When LiCu<sub>2</sub>Si<sub>2</sub> [I4/mmm, no. 139] is calculated with PBEsol, the density is 4.39 g/cm³ and the states at Fermi level is 0.34 per eV per atom. We ran r²SCAN+rVV10 on CsAu (caesium auride) [Pm-3m, no. 221] and found that its density is 7.45 g/cm³, its energy above competing phases is -20 meV/atom and its cohesive energy is 2.61 eV/atom. In the lab, it shows a density of 7.065 g/cm³ (CsCl type). When BaRh2P2 [I4/mmm] is calculated with r²SCAN+rVV10, the density is 6.88 g/cm³, the energy above competing phases is -93 meV/atom, the cohesive energy is 5.29 eV/atom and the states at Fermi level is 0.62 per eV per atom. We ran r²SCAN+rVV10 on Li<sub>2</sub>La<sub>3</sub>I<sub>5</sub> [P-3m1, no. 164] and found that its density is 5.89 g/cm³ and its cohesive energy is 3.61 eV/atom.